We ran r2SCAN meta-GGA on wz-ZnO with a cation-site Ca concentration of 25% ((0001) film with εxx = εyy = -1% in the film plane, one Zn₃₆Ca₁₂O₄₈ SQS supercell, all dipoles reversed together via the layered hexagonal structure) (remark: not checked against measurements) and found that its energy of the switched state relative to the initial state, with the dopant sites unchanged is 5.5 meV per formula unit and its Ps = ΔP/2 along the c axis is 75.6 μC/cm2.
We ran rev-vdW-DF2 on an ordered monolayer of the amine C4H11N (R-NH2 → RNH2*, R = butyl) on bare WC(0001), ending in W (remark: not checked against measurements; a small difference, which magnifies errors) and found that its incremental reaction energy per added molecule (3.90 → 4.55 nm⁻², negative if exothermic) is -1.1 eV and its incremental reaction energy per added molecule (4.55 → 5.47 nm⁻², negative if exothermic) is -0.7 eV.
When nickel in an interstitial position (Niᵢ) in monoclinic ZrO₂ in No. 14 (in the q = +2 charge state) is calculated with r2SCAN meta-GGA, the on-site spring constant k_min of nickel in the most compliant direction is 10.0 eV/Å², the intermediate principal on-site spring constant k_mid of nickel is 32.4 eV/Å² and the on-site force constant of Ni along the stiffest direction is 35.6 eV/Å².
When the magnesium–gallium complex (Mg_{Ti}–Ga_{Ti}) in rutile TiO₂ in No. 136 (charge -3, atom: Mg with 6 O at 2.02 to 2.05 Å, part of the defect) is calculated with HSE06 ΔSCF on r²SCAN geometries (remark: such values missed their lab check, which had only other elements; the frozen core may make Mg's shifts 10 to 20% too large), the Mg 2p core-level binding energy shift relative to substitutional Mg on the Ti site in charge state -2 is -0.11 eV.